Calculations on PbMnWO6 (P312, No. 149) with MACE-MPA-0 (machine-learned potential) yield an elastic constant C44 of 27.93 GPa, a Poisson's ratio (Hill average) of 0.315, a longitudinal speed of sound in a polycrystal of 4.469 km/s, a transverse speed of sound in a polycrystal of 2.323 km/s and an elastic Debye temperature of 320.9 K.
Calculations on SrIn4Ge3 (P4/mmm) with SevenNet-0 (machine-learned potential) yield an elastic constant C44 of 1.12 GPa and a Poisson's ratio (Hill average) of 0.456.
Calculations on SrBiFeSnO6 (R3, No. 146) with PET-OMat-S (machine-learned potential) (remark: not the ground state) yield an elastic constant C44 of 62.24 GPa, a Poisson's ratio (Hill average) of 0.287, a longitudinal speed of sound in a polycrystal of 5.418 km/s, a transverse speed of sound in a polycrystal of 2.959 km/s and an elastic Debye temperature of 413.9 K.
With BEEF-vdW, we obtain for In2Ga3P4Sb (R3m, No. 160) an elastic constant C44 of 30.98 GPa, a Poisson's ratio (Hill average) of 0.258, a Vickers hardness (empirical estimate) of 5.039 GPa, a longitudinal speed of sound in a polycrystal of 4.758 km/s, a transverse speed of sound in a polycrystal of 2.719 km/s and an elastic Debye temperature of 306.9 K.
With PET-MAD-S 1.6+D3(BJ) (machine-learned potential), we obtain for Mg5ZnS4Te2 (P3m1, No. 156) an elastic constant C44 of 14.19 GPa, a Poisson's ratio (Hill average) of 0.345, a longitudinal speed of sound in a polycrystal of 4.864 km/s, a transverse speed of sound in a polycrystal of 2.364 km/s and an elastic Debye temperature of 270.6 K.
With PET-MAD-S 1.6 (machine-learned potential), we obtain for GeSi4C5 (P3m1) (on the lattice of SnSi4C5) an elastic constant C44 of 139.4 GPa, a Poisson's ratio (Hill average) of 0.124, a longitudinal speed of sound in a polycrystal of 10.23 km/s, a transverse speed of sound in a polycrystal of 6.700 km/s and an elastic Debye temperature of 968.7 K.
Calculations on Ta4GaGeC2 (P-6m2) with MACE-MPA-0 (machine-learned potential) yield an elastic constant C44 of 135.8 GPa, a Poisson's ratio (Hill average) of 0.279, a longitudinal speed of sound in a polycrystal of 5.243 km/s, a transverse speed of sound in a polycrystal of 2.901 km/s and an elastic Debye temperature of 396.8 K.
Calculations on L12 NbIr3 with optB88-vdW yield an elastic constant C44 of 241.4 GPa, a Poisson's ratio (Hill average) of 0.237, a longitudinal speed of sound in a polycrystal of 5.625 km/s, a transverse speed of sound in a polycrystal of 3.302 km/s and an elastic Debye temperature of 440.7 K.
With r2SCAN, we obtain for CoInSn (F-43m, No. 216) an elastic constant C44 of 43.47 GPa, a Poisson's ratio (Hill average) of 0.305, a longitudinal speed of sound in a polycrystal of 4.476 km/s, a transverse speed of sound in a polycrystal of 2.369 km/s and an elastic Debye temperature of 294.1 K.
With MACE-MPA-0 (machine-learned potential), we obtain for Sc3Ir2Ag3 (P-62m, No. 189) an elastic constant C44 of 37.10 GPa, a Poisson's ratio (Hill average) of 0.323, a longitudinal speed of sound in a polycrystal of 3.869 km/s, a transverse speed of sound in a polycrystal of 1.980 km/s and an elastic Debye temperature of 248.9 K.
With PET-OMat-S (machine-learned potential), we obtain for Fe2Co2Sn (R-3m, No. 166) an elastic constant C44 of 56.79 GPa, a Poisson's ratio (Hill average) of 0.328, a longitudinal speed of sound in a polycrystal of 5.108 km/s, a transverse speed of sound in a polycrystal of 2.587 km/s and an elastic Debye temperature of 366.1 K.
With PET-OMat-S (machine-learned potential), we obtain for Ni3FePt4 (P4/mmm, No. 123) an elastic constant C44 of 107.0 GPa, a Poisson's ratio (Hill average) of 0.297, a longitudinal speed of sound in a polycrystal of 4.332 km/s, a transverse speed of sound in a polycrystal of 2.327 km/s and an elastic Debye temperature of 325.0 K.